First-principles data

compound; space group; method; remark; heat of formation [eV per atom]; measured
Tl2Cu2SnS4; Ibam; PBE+D3; D3 may have made this false; -0.32; -
wolframite nickel tungstate; -; HSE06, corrected for spin-orbit coupling; -; -1.95; formation enthalpy -1128.4 kJ/mol, or -1.9492 eV/atom (298 K)
Zn3P2S8; P-4n2; HSE06; -; -0.55; -
C49 zirconium disilicide; -; rev-vdW-DF2; -; -0.68; formation enthalpy -162 kJ/mol